When a surface Si atom (bonded to 3 Co and Si, and to Hf of the adsorbate; level with the adsorbate-free surface's top heavy atom) beside intact adsorbed HfI4 on clean CoSi$_{2}$(111) with the surface stacking sequence Si/Co/Si (adsorbate coverage of 0.91 per nm²) is calculated with r²SCAN+rVV10 (remark: at best metastable, as a reacted form is lower), the shortest Si-Co bond distance is 2.24 angstrom, the largest bonded Si–Co distance is 2.28 angstrom, the d(Si–Si) is 2.59 angstrom and the Si–Hf bond length to the adsorbate is 3.10 angstrom.